When neutral antisite Ru on the Ta sublattice in tetragonal TaRu5Al4 (space group #123) (40-atom cell, μi = μi(pure element)) is calculated with r²SCAN, the E_f is 2.42 eV.

When a neutral Ag vacancy (site 2 of 2) in BaAg2SiSTe3 (space group P1) (32-atom cell, from the pure elements) is calculated with DFT-LDA (remark: doubtful: it includes the strain energy of another functional's geometry), the E_f is 0.28 eV.